DFT results

GaBN₂ [No. 156] by PET-OMAD-S (machine-learned potential) → lowest optical phonon at the zone centre (negative if imaginary) 256.0 cm⁻¹
alpha-quartz silicon dioxide, (0001) biaxial strain, ε = -1% by PET-MAD-S 1.6 (machine-learned potential) → lowest optical phonon at the zone centre (negative if imaginary) 129.5 cm⁻¹
MgCoNi₂C [No. 123] by GGA-PBEsol → lowest optical phonon at the zone centre (negative if imaginary) 135.0 cm⁻¹
Fe₃Co₂Ni [No. 164] by MACE-MPA-0 (machine-learned potential) → lowest optical phonon at the zone centre (negative if imaginary) 129.9 cm⁻¹
B2 rubidium bromide, +2.25% uniaxial deformation along [110] by GGA-PBEsol → lowest optical phonon at the zone centre (negative if imaginary) 64.49 cm⁻¹
GaAlNSb [No. 160] by PET-OMat-S (machine-learned potential) → lowest optical phonon at the zone centre (negative if imaginary) 35.54 cm⁻¹
TaSi₅C₆ [No. 156] by PET-OMat-S (machine-learned potential) → lowest optical phonon at the zone centre (negative if imaginary) 72.76 cm⁻¹
ordered Sn₀.₅Ge₀.₅O₂ [No. 65], +1.6% strain along [100], no Poisson relaxation by GGA-PBE → lowest optical phonon at the zone centre (negative if imaginary) 128.5 cm⁻¹
RuCoNiSi₆ [No. 156] by PET-OMat-S (machine-learned potential) → lowest optical phonon at the zone centre (negative if imaginary) 81.54 cm⁻¹
CuAu-ordered AlGaAs2 [P-4m2] by GGA-PBE → lowest optical phonon at the zone centre (negative if imaginary) 87.43 cm⁻¹
BaAl2ZrO6 [R32], at 6 GPa by PET-OMAD-S (machine-learned potential) → lowest optical phonon at the zone centre (negative if imaginary) -255.6 cm⁻¹
KLiTaNbO₆ [No. 5] by GGA-PBE → lowest optical phonon at the zone centre (negative if imaginary) 60.71 cm⁻¹
Bi₂TiAlO₆ [No. 123] by PET-OMat-S (machine-learned potential) → lowest optical phonon at the zone centre (negative if imaginary) -128.7 cm⁻¹
GaAs (gallium(III) arsenide), -3% uniaxial deformation along [111] by GFN1-xTB (tight binding) → lowest optical phonon at the zone centre (negative if imaginary) 214.6 cm⁻¹
Nb₃CP₂ [No. 155] by PET-OMat-S (machine-learned potential) → lowest optical phonon at the zone centre (negative if imaginary) 163.2 cm⁻¹
CsCl-type ruthenium aluminide, (001) biaxial strain, ε = +2.4% by revTPSS → lowest optical phonon at the zone centre (negative if imaginary) 304.7 cm⁻¹
Ti₂NbRu₃ [No. 123] by GGA-PBEsol → lowest optical phonon at the zone centre (negative if imaginary) 106.1 cm⁻¹
Cd₂MgN₂ [No. 139] by MACE-MPA-0 (machine-learned potential) → lowest optical phonon at the zone centre (negative if imaginary) 63.31 cm⁻¹
IrWO5 [Amm2] by MACE-MPA-0 (machine-learned potential) → lowest optical phonon at the zone centre (negative if imaginary) 68.27 cm⁻¹
Gd₂O₃ (gadolinia) [No. 115] by GGA-PBEsol → lowest optical phonon at the zone centre (negative if imaginary) 99.70 cm⁻¹
TiNbSe4 [Cmmm] by MACE-MPA-0 (machine-learned potential) → lowest optical phonon at the zone centre (negative if imaginary) 23.94 cm⁻¹
TiTaSi₂ [No. 47] by DFT-LDA → lowest optical phonon at the zone centre (negative if imaginary) -64.73 cm⁻¹
ScTlS2 [P63/mmc], -1% biaxial strain in the (10-10) plane by GGA-PBEsol → lowest optical phonon at the zone centre (negative if imaginary) 36.89 cm⁻¹, mean electronic relative permittivity 9.487, long-wavelength refractive index (mean over directions) 3.080
gray selenium by DFT-LDA (remark: doubtful: it relaxed to a cell whose proportions differ from the given one's by over 8%) → lowest optical phonon at the zone centre (negative if imaginary) 135.6 cm⁻¹